Computed values

At the DFT-PBEsol level, Bi substituting for Nb in TaNb2N3 [P-6m2] (under +1.5% of biaxial strain in the (0001) plane, 1 in 8) shows a density of states within about 0.4 eV of the Fermi energy of 0.204 states/eV per atom.
According to DFT-PBE, Cd6ZnHg3Se2Te8 [C2] (remark: doubtful: it relaxed to a cell whose proportions differ from the given one's by over 8%) has a volume per atom of 34.4 Å³ per atom.
At the PBE+D3 level, GeSSe [P3m1] (remark: doubtful: it includes the strain energy of another functional's geometry) shows a formation energy per atom of -0.20 eV per atom.
According to SevenNet-0 (machine-learned potential), In$_{3}$PAsSb [P3m1] has a frequency of the lowest Γ-point optical mode (negative values denote imaginary frequencies) of 33.61 cm-1.